When LaSi3 (space group Cmcm) is calculated with r2SCAN, the ρλ along the worst axis is 76.0 ×10⁻¹⁶ Ω m².
When CuAg6Au5 (space group Immm) is calculated with r2SCAN, the ρλ along the worst axis is 10.8 ×10⁻¹⁶ Ω m².
We ran r2SCAN on Au3ScZn2 (space group P-3m1) and found that its ρλ along the worst axis is 19.6 ×10⁻¹⁶ Ω m².
We ran r2SCAN on Pd6PtTa (space group I4/mmm) and found that its ρλ along the worst axis is 21.9 ×10⁻¹⁶ Ω m².